{"compound": "GaSrBa2", "space_group": "P4/mmm", "method": "HSE06", "remark": "doubtful: it includes the strain energy of another functional's geometry", "ΔE_f [eV atom⁻¹]": -0.20}
{"compound": "Ga3AlS2Se4", "space_group": "P1", "method": "PBEsol", "remark": "doubtful: it relaxed to a cell whose proportions differ from the given one's by over 8%", "ΔE_f [eV atom⁻¹]": -0.66}